First-principles data

| Compound | Symmetry | Theory | Result |
|---|---|---|---|
| CuMgPt2O6 | Cmmm | r²SCAN+U | mean Cu spin moment together with the spin it induces in its surroundings 1 Bohr magnetons |
| TaCrIr2 | I4/mmm | r2SCAN | mean Cr spin moment together with the spin it induces in its surroundings 3.11 Bohr magnetons |